[TPSS] monoclinic CdCN2 (space group C2/m): calculated energy band gap = 2.51 eV
[HSE06+D3(BJ)] monoclinic Pt3SnS8 (space group C2/m): calculated energy band gap = 1.46 eV
[HSE06] cubic ScGd3O (space group Pm-3m), -2.4% biaxial strain in the (001) plane (remark: not the ground state): calculated energy band gap = 0.00 eV
[r²SCANh] monoclinic In4As2NP (space group Cm), at 0.5 GPa: calculated energy band gap = 0.20 eV
[revM11] Al2CO (space group P-4m2), +1.5% biaxial strain in the (001) plane: calculated energy band gap = 7.43 eV
[DD-RSH-CAM] CsLiI2 (space group Immm): calculated energy band gap = 6.28 eV
[PBEsol+DMFT] tetragonal ZnMoNb2 (space group P4/mmm), -0.75% uniaxial strain along [110]: calculated energy band gap = 0.00 eV
[HSE06] cubic AuSr2Sb (space group Fm-3m): calculated energy band gap = 0.87 eV
[PBE0] Zn4S3Te (space group R3m): calculated energy band gap = 1.81 eV
[optB88-vdW] tetragonal MnPtCaSi2 (space group I-4m2): calculated energy band gap = 0.00 eV
[r²SCANh+SOC] orthorhombic ordered Mg0.5Cd0.25Zn0.25Te (space group Amm2): calculated energy band gap = 2.18 eV
[HSE06] orthorhombic WTa (space group Pmm2): calculated energy band gap = 0.00 eV
[DD-RSH-CAM] tetragonal GaAuS2 (space group P42/m), on the lattice of AuAlS2: calculated energy band gap = 4.60 eV
[HSE06] orthorhombic ordered In0.25Ga0.25Al0.5P (space group Amm2): calculated energy band gap = 2.16 eV
[N12-SX] akimotoite (MgSiO3) (space group R-3), +3% uniaxial strain along [0001]: calculated energy band gap = 8.42 eV [expt.: unstrained MgSiO3 (enstatite, Pbca): band gap 8.8 eV (300 K, normal-incidence specular reflectance)]
[HSE06] Sr2LaAgF8 (space group I4/mmm): calculated energy band gap = 5.54 eV